Computed values

With r²SCAN, we obtain for CaCO3 (space group P6322) a magnetic moment per atom of 0.00 μB/atom.

Calculations on ThNiAl (space group P-62m) with PBEsol yield a magnetic moment per atom of 0.00 μB/atom.

With r2SCAN+rVV10, we obtain for Ba3I3Sb (space group Pmmm) a magnetic moment per atom of 0.00 μB/atom.

With r²SCAN, we obtain for AgAlGeSe4 (space group I-4) a magnetic moment per atom of 0.00 μB/atom.

With r²SCAN, we obtain for Cu2W2O6Se (space group Fd-3m) a magnetic moment per atom of 0.00 μB/atom.

Calculations on LiNi2Zr (space group Fm-3m) with r²SCAN yield a magnetic moment per atom of 0.00 μB/atom.

Calculations on Na2MgSn5 (space group I-42d) with r²SCAN yield a magnetic moment per atom of 0.00 μB/atom.

Calculations on AgCa3Mg2Pb3 (space group P-6m2) with r²SCAN yield a magnetic moment per atom of 0.00 μB/atom.

With r2SCAN+rVV10, we obtain for Ge2SnTe3 (space group P3m1) a magnetic moment per atom of 0.00 μB/atom.

With r2SCAN+rVV10, we obtain for AsLuNi (space group F-43m) a magnetic moment per atom of 0.00 μB/atom.

Calculations on ClCuHgSe (space group Pbam) with r2SCAN+D4 yield a magnetic moment per atom of 0.00 μB/atom.

Calculations on Dy2Ga3Pt4 (space group R-3m) with r²SCAN (remark: 4f moments left out) yield a magnetic moment per atom of 0.00 μB/atom.

With r2SCAN+rVV10, we obtain for AlSbSe2Zn2 (space group Pmn21) a magnetic moment per atom of 0.00 μB/atom.

Calculations on HgIn2S4 (space group Fd-3m) with HSE06 yield a magnetic moment per atom of 0.00 μB/atom.

With r²SCAN, we obtain for BrCs4N9 (space group P42/mmc) a magnetic moment per atom of 0.00 μB/atom.

Calculations on BiSn2Te2 (space group I4/mmm) with r²SCAN yield a magnetic moment per atom of 0.00 μB/atom.

Calculations on BaCrS2 (space group P4/nmm) with r2SCAN+rVV10 yield a magnetic moment per atom of 0.00 μB/atom.

With r²SCAN, we obtain for CsF6Pa (space group R-3) a magnetic moment per atom of 0.00 μB/atom.

Calculations on barium oxide (space group Cmcm) with r²SCAN yield a magnetic moment per atom of 0.00 μB/atom.

Calculations on MnF3 (space group C2/c) with r2SCAN+U yield a magnetic moment per atom of 1.00 μB/atom.

Calculations on NaSrSn (space group P63/mmc) with r2SCAN+rVV10 yield a magnetic moment per atom of 0.00 μB/atom.

With r2SCAN+rVV10, we obtain for Pd2Hg (space group I4/mmm) a magnetic moment per atom of 0.00 μB/atom.

With r²SCAN, we obtain for CuNa3O2 (space group Ibam) a magnetic moment per atom of 0.00 μB/atom.

Calculations on Ba5Hf3O15Sb2 (space group C2/m) with r²SCAN yield a magnetic moment per atom of 0.00 μB/atom.

Calculations on InSnSr (space group P63mc) with PBE yield a magnetic moment per atom of 0.00 μB/atom.

With r2SCAN+rVV10, we obtain for HgIn (space group R-3m) a magnetic moment per atom of 0.00 μB/atom.

With r²SCAN, we obtain for antimony selenoiodide (space group P3m1) a magnetic moment per atom of 0.00 μB/atom.

With r2SCAN+rVV10, we obtain for ClPb2Sb (space group P-6m2) a magnetic moment per atom of 0.00 μB/atom.

Calculations on Be3N3Ti (space group P-6m2) with r2SCAN+rVV10 (remark: the magnetic order is undecided) yield a magnetic moment per atom of 0.14 μB/atom.

With r2SCAN+rVV10, we obtain for Al3BC3 (space group P63/mmc) a magnetic moment per atom of 0.00 μB/atom.

Calculations on tungsten dichloride dioxide (space group Pmc21) with r2SCAN+D4 yield a magnetic moment per atom of 0.00 μB/atom.

With optB86b-vdW, we obtain for ReOBr2 (space group C2/m) a magnetic moment per atom of 0.00 μB/atom.